First-principles data

With HSE06, we obtain for AuNiSb (space group F-43m) (remark: doubtful: it includes the strain energy of another functional's geometry) a formation energy from the elements of -0.10 eV per atom.

Calculations on a sheet of TiSnSe4 (space group C2/m) (1 layer) with HSE12 yield a calculated band gap of 0.00 eV.

Calculations on the (100) surface of Zr₃CoBi (space group P2₁/m, no. 11) (13.5 Å thick film) with r²SCAN yield an E_vac − EF of 3.66 eV.

Calculations on a (110)-oriented slab of Ti₅Ru₃ (roughly 9 angstroms thick) with GGA-PBEsol yield an E_vac − EF of 4.38 eV.

With r²SCAN, we obtain for the (010) surface of Sc₄BBr₃Cl₂ (space group C2/m, no. 12) (7.2 Å thick film) an E_vac − EF of 2.78 eV.

With WC, we obtain for the (101) surface of La₄PdZn (space group P4/mcc, no. 124) (7.0 Å thick film) an E_vac − EF of 2.22 eV.

Calculations on the (112̄0) surface of Sr₂AgO₂Br (space group R3̄m, no. 166) (4.0 Å thick film) with GGA-PBEsol yield an E_surf of 0.58 J m⁻².

Calculations on a neutral Rb monovacancy in RbGaP (space group C2/m, no. 12) (36-atom simulation cell, with respect to the elemental phases) with r²SCAN yield a formation energy E_f of 1.04 eV.

With r²SCAN, we obtain for MgNbGa₂ (space group P4/mmm, no. 123) a N(E) within ~0.4 eV of EF of 0.475 states/eV per atom.

Calculations on AlGaS₂Se (space group Cc, no. 9) with r²SCAN+D3(BJ) (remark: doubtful: it includes the strain energy of another functional's geometry) yield a formation energy from the elements of -1.01 eV per atom.

Calculations on the (101̄0) surface of TiNbNi₂Zn₂ (space group P3̄m1, no. 164) (14.7 Å thick film) with r²SCAN+rVV10 yield a N(E) within ~0.2 eV of EF of 0.681 states/eV per atom.

Calculations on Sn substituting for Sb in K4Cu2SbBi (space group Amm2) (1 in 4) with HSE06 (remark: doubtful: it includes the strain energy of another functional's geometry) yield a substitution energy of 1.84 eV.